DFT results

Calculations on interstitial hydrogen in BaSc2Te4 (Pnma) with the study of a defect (r2SCAN+rVV10, against HSE06's band edges) yield a defect formation energy at mid-gap under the most favorable growth conditions of 1.89 eV. Calculations on an arsenic atom occupying a selenium lattice site in La4O4TeSe (P4/mmm) with the study of a defect (r2SCAN, against HSE06's band edges, with one trapped carrier's self-interaction removed) yield a defect formation energy at mid-gap under the most favorable growth conditions of -0.10 eV. With the study of a defect (r2SCAN+rVV10, against HSE06's band edges), we obtain for a germanium atom occupying an arsenic lattice site in Bi7As9O24 (P1) a defect formation energy at mid-gap under the most favorable growth conditions of 0.79 eV. With the study of a defect (r2SCAN, against HSE06's band edges), we obtain for a cadmium atom occupying a lanthanum lattice site in La2WO6 (I41/acd) a defect formation energy at mid-gap under the most favorable growth conditions of 1.31 eV.